Simulation summary

compound; case; theory; remark; nuclear quadrupole coupling constant C_Q of ²H [MHz]; electric field gradient asymmetry parameter
amorphous InGaZnO4 of low density (5.53 g/cm³); "H atom (neighbours Zn at 1.70 Å (which has 3 O), In at 1.92 Å (5 O); nearest O at 2.62 and 2.91 Å) at an O vacancy holding two H (charge 0; as two H on metals; the missing O was bonded to 2 In and 1 Zn; nearest metals In at 2.0 Å, Zn at 2.1 Å, In at 2.1 Å, Zn at 3.6 Å and Zn at 3.6 Å)"; LAK on r2SCAN geometries; "such values missed their lab check, which had only other elements; a learned potential made the glass"; 0.071; 0.04